amorphous ternary oxide containing gallium and zinc in a mole ratio of 2 to 1, O atom (bonded to 3 Ga at 1.81 to 1.88 Å), pristine, quenched model 4 by r2SCAN (remark: such values missed their lab check; a learned potential made the glass) -> ¹⁷O C_Q 5.05 MHz, quadrupole asymmetry parameter η 0.32
Te-site-doped 2H-MoTe2 (P63/mmc) with an atomic ratio F/(Te + F) of 2.08% (5.4×10²⁰ cm⁻³), bulk, supercell with neutral dopants, fixed undoped r2SCAN+rVV10 lattice, Wyckoff site symmetry m, spin-orbit coupling omitted by TASK on r2SCAN+rVV10 geometries (remark: not checked against measurements; another form is close in energy, and other methods may prefer it) -> magnetic moment per dopant atom 1 μB, local spin moment m_F 0.03 μB, magnetization on the sites adjacent to F 1.22 μB
Ga2O3 in the amorphous phase, O atom (bonded to 3 Ga; 2.55 Å from the defect) at interstitial H (charge +1; as a hydroxyl; nearest metals Ga at 2.4 Å, Ga at 2.7 Å, Ga at 3.1 Å, Ga at 3.3 Å and Ga at 3.3 Å) by HSE06 on r2SCAN geometries (remark: such values missed their lab check; a learned potential made the glass) -> ¹⁷O C_Q 3.90 MHz
Si-terminated PtSi(011) (axes b < a < c) with 15.8 Si per nm² preadsorbed plus adsorbed atomic O, surface cell area 1.58 nm² by RPBE//rev-vdW-DF2 (remark: the same calculation in rev-vdW-DF2 missed its lab check on clean surfaces; the search may have missed a lower arrangement of the layer) -> reaction energy of formation from gaseous H2O and gaseous H2 -0.56 eV
bare amorphous HfO2, etch step NF3(g) → 2 F (each on 1 Hf) + NF (on 1 O), with the surface's Hf-O parted (NF3 breaking its N-F bond), 1.19 nm² cell by transition-state theory on RPBE//r2SCAN+rVV10 (remark: not checked against measurements; one patch of a glass that a learned potential made) -> log10(rate/s⁻¹) per free site, from the gas at 1 Torr and 25 °C -3.3, log10(rate/s⁻¹) per free site, from the gas at 1 Torr and 250 °C -1.2, log10(rate/s⁻¹) per free site, from the gas at 1 Torr and 600 °C 0.1
splitting of the germanium model compound GeH2(GeH3)-GeH3 at the Ge-Ge bond by the HF2⁻ anion in water, 2 additional explicit water molecules, 1 M etchant, direct pathway without adduct formation by B3LYP-D4/C-PCM (remark: this method missed its lab check; a lower path may exist; ωB97M-V's barriers for Ge and SiGe are far above those from measured etch rates) -> free-energy increase ΔG at 25 °C between the two states identified by ωB97M-V as setting the barrier 160.2 kJ/mol
4-atom Mn cluster on the Ag(111) surface, minimum-energy piled-up or vertical arrangement by r2SCAN+rVV10 -> shortest intracluster Mn–Mn distance 2.63 Å, d_min to surface Ag 2.71 Å, total Bader charge of the cluster 1.20 e, cluster net spin magnetic moment from Hirshfeld analysis 0.2 μB, E_adh (vs. isolated cluster at its as-adsorbed geometry, positive if bound) 4.85 eV
wurtzite AlN (P63mc), B on Al's site next to Sc on Al's site, charge -1, spin 1/2, about C1 symmetry, nucleus: Al with 4 N at 1.88 to 1.90 Å, 5.31 Å from the atom with the most spin by DD-PBE0 on HSE06 geometries -> N↑ − N↓ in the atom's Voronoi cell 0.014 electrons
Ta4N3 (I4/mmm), Al migration by the interstitial mechanism, vacancy-ordered rock-salt structure by r2SCAN -> Bader charge on Al in the most stable configuration 0.86 e, m_Al, lowest-energy state 0 μB, defect-induced volume change upon relaxation, lowest-energy state 14.3 Å^3, shortest Al-Ta distance in the lowest-energy state 2.35 Å
SiH3(NMe2) adsorbed on Ge(110), with one H on each top Ge atom, adsorbed without dissociation, 0.74/nm² by HSE06-D3//r2SCAN+rVV10 (remark: not checked against measurements) -> adsorption energy, negative when adsorption is favourable -0.44 eV
corundum (Al2O3), interstitial W (W_i), spin state with total moment 1 μB for defect charge +5 and 0 μB for defect charge +4 by DD-r2SCAN (remark: one charge is never the lowest (negative U); the same atoms are lower as another defect; it has rearranged away from the named sites; an unsure charge correction) -> E(+4/+5) - E_VBM 3.84 eV, E_CBM - E(+4/+5) 6.31 eV
clean Si(111)-(2×2) adatom–rest-atom surface, etch step COF2(g) → COF (on 1 Si) + F (on 1 Si) (COF2 breaking its C-F bond), 1.54 nm² surface cell by rev-vdW-DF2//r2SCAN+rVV10 (remark: not checked against measurements; a barrierless path may exist; a higher saddle may lie on the way; other bonds change too; the path starts from an adduct; the saddle covers only a later part of the step) -> activation energy from the initial state 0.84 eV, ETS relative to the separated reactants -0.60 eV
bare (10-10) face of GaN, O atom (in O4Ru; bonded to Ru) of reacted RuO4 (split into O3Ru (on Ga and N) and O (on Ga)), 1.01 nm⁻² coverage by r2SCAN ΔSCF on r2SCAN+rVV10 geometries (remark: its lab check passed, but had no case like this; other products may be lower; less sure, as electrons probably drifted into a level that the hole pulls down) -> EB(O 1s) (adsorbate-free surface E_vac = 0, calibrated to one experimental line) 535.35 eV
the gas-phase insertion NbF5 + SiHCl → Nb(SiHClF)F4 by ωB97M-V//ωB97X-D3(BJ) (remark: this method missed its lab check on transition metals' reaction enthalpies) -> enthalpy of reaction at 298 K -155.9 kJ/mol, ΔG_rxn (100 °C, 1 bar) -99.4 kJ/mol, ΔG_rxn (200 °C, 1 bar) -83.5 kJ/mol, ΔG_rxn (300 °C, 1 bar) -67.6 kJ/mol, ΔG_rxn (400 °C, 1 bar) -51.8 kJ/mol
reaction Si3H8* → SiH3SiH2SiH2* + H* on Ni-terminated δ-Ni2Si(100) (axes b < a < c) precovered with 5.7 CO per nm², surface cell area 1.05 nm² by harmonic transition-state theory on RPBE//rev-vdW-DF2 (remark: the layer rearranges into a higher form than its reference, and a lower one may exist) -> log10 of the reverse rate constant in s⁻¹ at 300 °C, per site at unit coverages 10.8, log10 of the reactive sticking coefficient at 300 °C, neglecting site blocking by the layer -4.8
Ir(111), with a quarter layer of O in fcc hollows (2×2), O atom (bonded to C; O-C 1.18 Å; one of 2 alike) of intact adsorbed dicobalt hexacarbonyl tert-butylacetylene, coverage 0.98 per nm² by PBEsol ΔSCF on r2SCAN+rVV10 geometries (remark: its lab check passed, but had no case like this; at best metastable, as a reacted form is lower) -> O 1s BE (vs. EF, one-point calibration to experiment) 531.19 eV